First-principles data

We ran r2SCAN meta-GGA on Ra2PbF6 (space group Immm) and found that its net magnetization is 0.0 μB per atom.